According to DFT (PBE), vacancy-ordered double perovskite cesium hexachlorostannate has a Poisson's ratio (Hill) of 0.278, a longitudinal wave velocity of the polycrystalline aggregate of 2.426 km/s, a polycrystalline transverse sound velocity of 1.345 km/s and a Debye characteristic temperature from elastic data of 138.3 K.